Computed values

Mn3Se2S4(100) surface (P2_1/c) was studied in r2SCAN meta-GGA, where its surface energy equals 0.32 J/m².
The (111) face of coesite (silica) (C2/c) was studied in r2SCAN meta-GGA, where its surface energy equals 1.94 J/m². Measurements on SiO2 (phase not stated) find a mean surface energy of 0.307 J/m² (silica).
Within r2SCAN meta-GGA, Ta2MgN3(21-30) surface (P6_3/mcm) is found to have a surface energy of 2.54 J/m².
Co8MnTi2Hf(01-12) surface (R3m) was studied in r2SCAN meta-GGA, where its surface energy equals 2.68 J/m².
HgCa2Sb(110) surface (Amm2) was studied in r2SCAN+rVV10, where its surface energy equals 0.73 J/m².
Within r2SCAN meta-GGA, ZrNi4Cu3O12(110) surface (Im-3) is found to have a surface energy of 1.50 J/m².
Within r2SCAN+rVV10, Sb2TeSe2(201) surface (C2/m) is found to have a surface energy of 0.23 J/m².
The (110) face of Ba(BrO3)2 (barium bromate) (Fdd2) was studied in r2SCAN meta-GGA, where its surface energy equals 0.28 J/m².
The (13-1) surface of CdAsP (C2) was studied in r2SCAN+rVV10, where its surface energy equals 0.72 J/m².
Within r2SCAN+U, the (010) surface of MnP4O11 (P21/c) is found to have a surface energy of 0.57 J/m².
Within r2SCAN+rVV10, InSbTe3(001) surface (P2_1/m) is found to have a surface energy of 0.16 J/m².
Within r2SCAN+rVV10, Mn3KS6(0001) surface (P-3m1) is found to have a surface energy of 0.19 J/m².
Within r2SCAN meta-GGA, the (311) surface of MgAl2O4 spinel (Fd-3m) (remark: may be polar) is found to have a surface energy of 2.04 J/m². When MgAl2O4 (spinel, Fd-3m) is measured, the mean surface energy is 1.8 J/m² (surface enthalpy, average over faces, derived indirectly, oxide melt solution calorimetry).
Within r2SCAN meta-GGA, Ta5Ge3(114) surface (I4/mcm) is found to have a surface energy of 2.25 J/m².
The (013) surface of TaVNi (Amm2) (no spin) was studied in r2SCAN meta-GGA, where its surface energy equals 2.86 J/m².
Within r2SCAN+rVV10, NH4HCO2(010) surface (Pc) is found to have a surface energy of 0.34 J/m².
Within r2SCAN meta-GGA, AlLiGeS4(112) surface (I-4) is found to have a surface energy of 0.69 J/m².
Within r2SCAN meta-GGA, FeSi-type ruthenium monosilicide(201) surface is found to have a surface energy of 2.33 J/m².
The (112) surface of LiCaP (Pnma) was studied in r2SCAN meta-GGA, where its surface energy equals 0.97 J/m².
Within r2SCAN meta-GGA, the (102) surface of MoGe2 (Pnma) is found to have a surface energy of 1.62 J/m².
Cu2CsP(100) surface (I4_1/amd) was studied in r2SCAN+rVV10, where its surface energy equals 0.66 J/m².
VNbBa2O6(211) surface (I4/mmm) was studied in r2SCAN meta-GGA, where its surface energy equals 1.22 J/m².
Within r2SCAN meta-GGA, γ′-Co3Ta(111) surface is found to have a surface energy of 2.60 J/m².
Sc4SbTe3(100) surface (I4/mmm) was studied in r2SCAN+rVV10, where its surface energy equals 0.61 J/m².
Zn5Fe3(110) surface (Cmmm) was studied in r2SCAN meta-GGA, where its surface energy equals 1.62 J/m².
Within r2SCAN+rVV10, SnAg2CaS4(001) surface (I-42m) is found to have a surface energy of 0.36 J/m².
Ni2PrCaO6(100) surface (P2_1/m) was studied in r2SCAN meta-GGA, where its surface energy equals 1.40 J/m².
The (023) surface of Ho4InS2 (Cmcm) was studied in r2SCAN+rVV10, where its surface energy equals 1.22 J/m².
Within r2SCAN meta-GGA, Mn3Hf(01-12) surface (P3m1) is found to have a surface energy of 2.19 J/m².
CrB-type tantalum monoboride(130) surface was studied in r2SCAN meta-GGA, where its surface energy equals 3.68 J/m².
Within r2SCAN meta-GGA, the (10-11) surface of ScAsO3 (R3m) (remark: may be polar) is found to have a surface energy of 1.73 J/m².
LaTlS2(0001) surface (R-3m) was studied in r2SCAN meta-GGA (remark: may be polar), where its surface energy equals 0.74 J/m².